## beta-Si3N4 in P63/m, Pt on Si's site, charge +1, spin 1/2, about Cs symmetry, nucleus: Si with 4 N at 1.71 to 1.74 Å, 3.15 Å from the atom with the most spin
DD-PBE0 on HSE06 geometries results
net spin on the atom (in its Voronoi cell): 0.004 electrons

## methylated amorphous SiO$_2$ as a model for SiOCH, with 2.8 Si–CH$_3$ nm⁻² and 1.4 OH nm⁻², reaction Ru(chd)(CO)3 → Ru(chd)(CO)2* + CO (Ru(chd)(CO)3 = tricarbonyl(1,3-cyclohexadiene)ruthenium) at a full inhibitor layer of (dimethylamino)trimethylsilane (bound by SiMe3(NMe2) + H* → SiC3H9* + C2H7N; 0.7 per nm²), slab cell with a surface area of 1.45 nm²
r²SCAN+rVV10 results
remark: one patch of a glass that a learned potential made; the slab may have a lower form
reacting Ru-O distance at the transition state: 2.81 Å
reacting Ru-C distance at the transition state: 2.99 Å

## Ge (germanium), Ni substitutional (NiGe), M$_{tot}$ = 2 μ_B at q = 0, M$_{tot}$ = 1 μ_B at q = -1
HISS results
remark: the spin is unsure
mass-weighted displacement ΔQ between the charge states (0/-1): 2.69 amu^½ Å
largest displacement of an atom between the charge states (0/-1): 0.12 Å

## amorphous In-Ga-Zn-O (In:Ga:Zn = 1:4:1), O atom (bonded to 3 Ga; 3.25 Å from the defect) at an O vacancy holding one H (charge -1; as H on metal; the missing O was bonded to 1 In and 2 Ga; nearest metals Ga at 1.5 Å, In at 1.6 Å, Ga at 2.3 Å, Ga at 3.3 Å and Zn at 3.6 Å)
LAK on r²SCAN geometries results
remark: such values missed their lab check; a learned potential made the glass; metals trap two of the electrons, and in HSE06 such forms are almost never as stable as charge +1
quadrupole coupling C_Q of ¹⁷O: 3.97 MHz

## pristine (100) surface of TiN, reaction MoOCl4 → MoOCl3* + Cl* at a full inhibitor layer of pyridine (bound by pyridine → C5H4N* + ½ H2; 4.5 per nm²), slab cell with a surface area of 1.78 nm²
r²SCAN+rVV10 results
remark: not checked against measurements; its electronic state is in doubt
transition-state energy (relative to the separated reactants): -1.90 eV
shift of the transition-state energy by the inhibitor (inhibited less uninhibited surface, each at its best site): 3.56 eV

## Si (silicon), Cl substitutional (ClSi), charge +2, spin 1/2, about C2v symmetry, nucleus: Si with 4 Si at 2.35 to 2.36 Å, 3.89 Å from the atom with the most spin, mean of 2 alike
r²SCAN on HSE06 geometries results
remark: the isotropic part lacks core polarization
isotropic ²⁹Si hyperfine coupling a: -8.61 MHz
axial ²⁹Si hyperfine coupling b (A∥ = a + 2b): -0.85 MHz

## polar orthorhombic Hf$_{0.5}$Zr$_{0.5}$O$_2$ (space group Pca2₁), film orientation (011), biaxial strain -1%, alloy model: one Hf$_{16}$Zr$_{16}$O$_{64}$ SQS, domain state: single, tensor axes: 1 = long axis, 3 = P direction from the fluorite reference
DFT-LDA results
remark: not checked against measurements
piezoelectric constant d33,f of a clamped film (along its normal): -1.38 pm/V

## amorphous InGaZnO$_4$ quenched at 270 K/ps, In atom (neighbours O at 2.05, 2.07, 2.17, 2.24 and 2.26 Å; nearest metal Ga at 3.11 Å; 2.27 Å from the defect) at an O vacancy (charge +2; the missing O was bonded to 3 In; nearest metals In at 2.3 Å, In at 2.5 Å, In at 2.7 Å, In at 3.2 Å and Ga at 3.5 Å)
HSE06 ΔSCF on r²SCAN geometries results
remark: not checked against measurements; a learned potential made the glass; without the cell's charged background, about 0.2 eV higher per unit of positive charge
core-level In 3d binding-energy shift (relative to its element's mean in the defect-free film): 0.02 eV

## gaseous BiMe2(OH)
PBE0-D3(BJ) results
dipole moment: 2.22 D
HOMO energy: -6.88 eV
computed HOMO-LUMO gap: 6.05 eV
zero-point energy: 221.3 kJ/mol
standard entropy at 298 K: 374 J/(mol K)
harmonic wavenumber of the strongest infrared band: 540 cm-1

## HBr on clean Rh(111), adsorbed as the whole molecule, 1.01 per square nanometre
vdW-DF2 results
remark: the same calculation in r2SCAN+rVV10 missed its lab check; at best metastable, as a reacted form is lower in r2SCAN+rVV10
adsorption energy (negative if bound): -0.27 eV

## W(110)/a-HfO$_2$/W(110) MIM structure with 6.2 added oxygen atoms per nm², mean line of the regular O atoms 3 to 5.5 Å from the metal in the amorphous HfO2 in a stack
LAK ΔSCF on r²SCAN geometries results
remark: one small model of the interface; the stack has a lower, rebuilt form; the oxide's binding energies are probably too high
core-level O 1s binding energy (from the Fermi level, calibrated to one measured line): 531.17 eV

## baddeleyite (zirconium dioxide), Mg-for-Zr substitution (MgZr), charge-state-specific ground-state geometry
r2SCAN meta-GGA results
remark: not checked against measurements
relaxation volume (charge 0): 0.7 Å³
slope of the formation energy with tensile biaxial strain in the (001) plane (charge 0): 36 meV/%
slope of the formation energy with tensile strain under uniaxial stress along [100] (charge 0): -42 meV/%